DFT-HSE06 gives an In-on-Zn substitution (next to 2 Cu, 4 Ir and 6 Zn) in Ir₂CuZn₅ [I4/mmm] (1 in every 20 substituted) an electronic DOS in a window of about ±0.4 eV centered on the Fermi energy of 0.289 states/eV per atom.
DFT-PBEsol gives TiFe₃Al₂ [P4/mmm] a C13 of 134.2 GPa, a C33 of 311.9 GPa, a C44 of 113.0 GPa, a largest atomic spin magnetic moment of 0.949 μB, a Poisson's ratio νH in the Hill approximation of 0.266 and a vL (polycrystal) of 7.302 km s⁻¹.
DFT (LDA) gives a (001)-oriented SrP₂ surface [P2₁/c] (t_film = 5.9 Å) (remark: doubtful: it includes the strain energy of another functional's geometry) a surface energy σ of 0.66 J m⁻².
DFT-r2SCAN predicts that Rb₂GeClIBr₂ [Immm] has a computed band gap of 1.04 eV.
SevenNet-l3i5 (machine-learned potential) gives a neutral Ti-on-Mo antisite defect (site 4 of 4) in TiMo₇ [P4/mmm] (in the molybdenum-rich limit, using a cell of 32 atoms) a defect formation energy of 0.16 eV.
DFT-PBEsol gives a nanosheet of FeNb₂S₆ [C2/m] (1 monolayer) an electronic DOS in a window of about ±0.2 eV centered on the Fermi energy of 0.294 states/eV per atom, a spin polarisation near the Fermi level of -48.47 % and a largest atomic spin magnetic moment of 2.392 μB.
r2SCAN+D4 gives a (001)-oriented Sr₂SiO₄ surface [Fddd] (t_film = 6.4 Å) an E_vac − E_VBM of 6.01 eV.
DFT (LDA) gives a Se-on-I substitution in K₂TeI₄ [I4/mmm] (1 in every 16 substituted) a computed widest band gap in the vicinity of the Fermi level of 1.081 eV and a computed ε(lowest unoccupied) − ε(highest occupied) of 0.149 eV.